DFT results

## orthorhombic CdCa (space group Pnma, orthorhombic)
HISS results
calculated E$_{gap}$: 0.00 eV